{"compound": "tetragonal GaLa₂Y", "space_group": "P4/mmm, #123", "method": "DFT-HSE06", "formation energy per atom [eV/atom]": -0.28}
{"compound": "orthorhombic CaPt₂Y", "space_group": "Amm2, #38", "method": "PET-MAD-S 1.6 (machine-learned potential)", "formation energy per atom [eV/atom]": -1.15}
{"compound": "tetragonal HfPd₂Zr₃", "space_group": "P4mm, #99", "method": "DFT (LDA)", "formation energy per atom [eV/atom]": -0.51}
{"compound": "tetragonal CaInZn₂", "space_group": "P4/mmm, #123", "method": "vdW-DF-cx", "formation energy per atom [eV/atom]": -0.14}
{"compound": "cubic CuHfInPd", "space_group": "F4̄3m, #216", "method": "DFT-r2SCAN", "formation energy per atom [eV/atom]": -0.48}
{"compound": "hexagonal CHfNTi", "space_group": "P6̄m2, #187", "method": "DFT-HSE06", "remark": "doubtful: it includes the strain energy of another functional's geometry", "formation energy per atom [eV/atom]": -1.20}
{"compound": "monoclinic BaMg₂Sb₄Sr₃", "space_group": "Cm, #8", "method": "DFT-r2SCAN", "formation energy per atom [eV/atom]": -1.12}
{"compound": "monoclinic Nb₃Pd₈Ta", "space_group": "C2/m, #12", "method": "DFT-PBEsol", "formation energy per atom [eV/atom]": -0.47}
{"compound": "monoclinic I₄KNaTl₂", "space_group": "P2/m, #10", "method": "DFT-r2SCAN", "formation energy per atom [eV/atom]": -1.28}
{"compound": "rhombohedral HfS₂Se₂W", "space_group": "R3m, #160", "method": "RPA@r2SCAN", "formation energy per atom [eV/atom]": -1.04}
{"compound": "orthorhombic AlBGaSb₃", "space_group": "Imm2, #44", "method": "DFT-HSE06", "formation energy per atom [eV/atom]": 0.08}
{"compound": "rhombohedral Mg₄S₅Zn", "space_group": "R3m, #160", "method": "DFT-PBEsol", "formation energy per atom [eV/atom]": -1.29}
{"compound": "Cu4Si2S4TeSe", "space_group": "Cm", "method": "PBEsol+D3(BJ)", "remark": "doubtful: it includes the strain energy of another functional's geometry", "formation energy per atom [eV/atom]": -0.37}
{"compound": "tetragonal HgNaSbTe₄", "space_group": "I4̄, #82", "method": "GAM", "remark": "doubtful: it includes the strain energy of another functional's geometry", "formation energy per atom [eV/atom]": -0.11}
{"compound": "tetragonal AlCuNiPd", "space_group": "I4̄m2, #119", "method": "DFT-PBEsol", "formation energy per atom [eV/atom]": -0.49}
{"compound": "orthorhombic BrCd₂Cl₃", "space_group": "Pmm2, #25", "method": "r2SCAN+D3(BJ)", "formation energy per atom [eV/atom]": -1.32}